Simulation summary

[DFT (r2SCAN)] Na2CaPbCl6 [R3], S substituting for Cl (site 2 of 2), 1 in 18: total magnetic moment per cell = 1 μ_B, largest atomic spin magnetic moment = 0.765 μ_B
[r2SCAN+rVV10] VB2F8 [C2/m], neutral F interstitial, 33-atom cell: total magnetic moment per cell = 8 μ_B, largest atomic spin magnetic moment = 2.449 μ_B
[DFT-PBEsol] Rb2OsO2F4 [C2/m], neutral Rb vacancy, 36-atom simulation cell (remark: doubtful): total magnetic moment per cell = 0.147 μ_B, largest atomic spin magnetic moment = 0.135 μ_B
[r2SCAN+rVV10] pyrite-type GeN2 [Pa-3], W-on-Ge substitution, 1-in-8 replacement: total magnetic moment per cell = 2 μ_B, largest atomic spin magnetic moment = 1.082 μ_B